First-principles data

Task: estimate the r2SCAN result for an In atom (bonded to 6 O; 3.27 Å from the defect) at interstitial H (charge -1; as a hydroxyl; nearest metals In at 2.7 Å, In at 2.8 Å, Zn at 2.9 Å, In at 3.2 Å and In at 3.3 Å) in amorphous In-Ga-Zn oxide (In:Ga:Zn = 10:1:1) (remark: not checked against measurements; a learned potential made the glass; it may ionize in a larger cell; metals trap two of the electrons, and in HSE06 such forms are almost never as stable as charge +1; without the cell's charged background, about 0.2 eV higher per unit of positive charge; with the core hole its sign may differ).
Answer: ΔEB(In 1s, initial state) with respect to the pristine-film In average -0.30 eV and initial-state In 1s core-level shift (CLS) from the same atom's binding energy in the pristine structure -0.18 eV

Task: estimate the transition-state theory on r2SCAN+rVV10 result for the reaction Si-C + H2S → Si-SH + H-C of one molecule with one Si-C bond in H-free amorphous silicon oxycarbide with 9 at.% C (Si₄₂C₁₀O₆₄ model) (attack at Si bearing 2 O and 2 C, at one 2.05 Å bond selected for a low-energy TS, leaving C attached to 4 Si with its other bonds at 100°, 101° and 113° to this one) (remark: not checked against measurements; the glass is a bond-switching model; may be several orders of magnitude too high; no tunnelling or back reaction).
Answer: log₁₀ k (k in s⁻¹, from the reactant complex, 25 °C) -22.9 and log10 of the reaction rate per bond in s⁻¹ at 25 °C, in equilibrium with the gas at 1 bar -23.0

Task: estimate the r2SCAN result for an In atom (neighbours O at 2.01, 2.12, 2.13, 2.23 and 2.27 Å; nearest metal Ga at 3.37 Å; 2.29 Å from the defect) at an O vacancy (charge +2; the missing O was bonded to 3 In and 1 Ga; nearest metals In at 2.1 Å, Ga at 2.2 Å, In at 2.3 Å, In at 2.6 Å and Ga at 3.4 Å) in amorphous In-Ga oxide (In:Ga = 1:1) (remark: such values missed their lab check, which had only other elements; a learned potential made the glass; the sign means little, as η is near 1).
Answer: QCC C_Q for In-115 -278 MHz and quadrupole asymmetry parameter η 0.95

Task: estimate the PBEsol on HSE06 geometries result for S_O–v_Hf in monoclinic hafnium oxide (charge -1, spin 1/2, on the O site with 3 Hf at a mean 2.08 Å, about C1 symmetry, nucleus: Hf with 7 O at 1.98 to 2.24 Å, 3.82 Å from the atom with the most spin) (remark: this charge is never the stable one).
Answer: integrated spin magnetization in the atom's Voronoi volume 0.013 electrons

Q: What does PBEsol on r2SCAN geometries give for Zr_Mo in cubic Mo₃Al [Pm-3n] (remark: not checked against measurements)?
A: The dissolution energy of Zr with elemental bulk Zr and Mo as reference states is 0.22 eV.

Q: What does HISS give for B in the Si dangling-bond site backed by two Si and one O, near the interface between Al₂O₃ and Si(001) (d = 0.6 Å into Si, interface 1: upper Si(001)/Al₂O₃) (remark: one site in one model; not checked against measurements)?
A: The passivation reaction energy (negative if exothermic) exchanging atoms with α-rhombohedral B and Si (Fermi level at mid-gap of Si) is -0.15 eV.

Q: What does r2SCAN give for an O vacancy near the interface of orthorhombic Hf₀.₅Zr₀.₅O₂(100) on amorphous SiO₂ (3.0 Å into the orthorhombic Hf0.5Zr0.5O2 from interface 1, total charge +2, reaction: H in the O vacancy + H on a nearby anion → the vacancy + H2) (remark: one path at one site in one model; not checked against measurements)?
A: The reverse energy barrier is 0.36 eV.

Q: What does r2SCAN on PBEsol geometries give for a random distribution of W on the Ir sublattice of cubic iridium [Fm-3m] (defect-to-lattice-site ratio 12.0:100)?
A: The approximate Ir share of the projected DOS at the Fermi level is 91 % and the approximate W share of the projected DOS at the Fermi level is 9 %.

Task: estimate the r2SCAN+rVV10 result for a rutile TiO₂ supercell (16 formula units) with 1 Gd and 1 Ta substituting for Ti atoms (lowest-energy arrangement identified, zero stress, space group Cm (No. 8), axes of the ideal rutile cell with a ≤ b) (remark: not checked against measurements; the rutile cell can't hold a distortion that may lower it).
Answer: lattice parameter a 4.621 Å, b lattice parameter 4.621 Å, c 3.002 Å, cell volume divided by the number of formula units 32.05 Å3 and largest absolute difference between a cell angle and 90° 0.4 °

Q: What does LAK on r2SCAN geometries give for an In atom (bonded to 5 O; 3.75 Å from the defect) at an O vacancy (charge 0; the missing O was bonded to 2 In and 1 Zn; nearest metals Zn at 1.7 Å, In at 2.1 Å, In at 2.5 Å, Zn at 2.7 Å and In at 3.0 Å) in indium zinc oxide (amorphous, 5 In per 1 Zn) (remark: such values missed their lab check, which had only other elements; a learned potential made the glass; it may ionize in a larger cell)?
A: The QCC C_Q for In-115 is 229 MHz.

Q: What does HSE06 give for Tc on In's site in zinc-blende InP [F-43m] (in its lowest form at each charge)?
A: The V_rel (q = +1, EF = VBM) is -12.5 Å3, the Ω_rel for q = +1 with EF at the conduction-band minimum is 1.6 Å3, the gradient of formation energy against tensile biaxial strain, (001) plane, charge +1, p-type limit (EF at VBM) is 50 meV/% and the strain sensitivity of the charged-state formation energy at the VBM, q = +1, uniaxial tensile stress along [110], signed per unit tensile strain is 25 meV/%.

Task: estimate the optB88-vdW//rev-vdW-DF2 result for the reaction Al(CH3CH(CH2)CH3)Br* → Al(CH3CH(CH2)CH3)* + Br* on Al-terminated D023-ZrAl3(110) (remark: the same calculation in rev-vdW-DF2 missed its lab check).
Answer: activation barrier relative to the adsorbed reactant 0.11 eV

Q: What does HISS give for Si_As–v_Ga in zinc blende gallium arsenide [F-43m] (spin state with total moment 0 μB for defect charge 0 and 1 μB for defect charge -1) (remark: it has rearranged away from the named sites; the same atoms are lower as another defect; one charge is never the lowest (negative U); one vibration describes it poorly; from an extrapolated curve; such barriers missed their lab check, and real ones can be far lower)?
A: The activation barrier for capture of an electron at charge 0, Marcus model is 0.01 eV, the classical barrier for hole capture at charge state -1 (configuration-coordinate diagram) is 0.32 eV and the Marcus barrier for hole capture in charge state -1 is 0.03 eV.

Q: What does r2SCAN+rVV10 give for the band of the Sn-Cl stretch of Cl bonded to Sn (one mode per cell) at the reacting site after the step HfCl4 → HfCl3* + Cl* on bare rutile SnO₂(110) (cell area 1.3 nm²) (remark: the product may have lower forms)?
A: The avg. bond length (stretching bonds) is 2.356 Å and the longitudinal Cartesian force constant between the bonded atoms is 10.2 eV/Å².

Task: estimate the r2SCAN result for an O atom (bonded to 2 Ga and 1 Zn; 3.03 Å from the defect) at an O vacancy holding one H (charge +1; as H on metal; the missing O was bonded to 2 Ga and 1 Zn; nearest metals Ga at 1.6 Å, Zn at 1.9 Å, Ga at 2.1 Å, Zn at 3.4 Å and Zn at 3.7 Å) in gallium zinc oxide (amorphous, 2 Ga per 1 Zn) (remark: such values missed their lab check; a learned potential made the glass).
Answer: C_Q (e²qQ/h) of ¹⁷O -4.95 MHz and quadrupole asymmetry parameter η 0.83

Task: estimate the HSE06 on r2SCAN geometries result for an O atom (neighbours Ga at 1.83 Å (which has 5 O), Zn at 1.92 Å (4 O), In at 2.08 Å (3 O); 4.94 Å from the defect) at an O vacancy holding one H (charge 0; as H on metal; the missing O was bonded to 2 Ga and 1 Zn; nearest metals Zn at 1.8 Å, Ga at 2.0 Å, Ga at 2.8 Å, Ga at 3.7 Å and Ga at 4.0 Å) in amorphous InGaZnO4 of low density (5.24 g/cm³) (remark: not checked against measurements; a learned potential made the glass; this form is never the stable one in HSE06).
Answer: isotropic hyperfine interaction constant of the ¹⁷O nucleus -76.0 MHz, smallest-magnitude principal value of the ¹⁷O hyperfine tensor -62.0 MHz, ¹⁷O hyperfine principal value (intermediate in magnitude) -63.0 MHz and largest-magnitude principal value of the ¹⁷O hyperfine tensor -102 MHz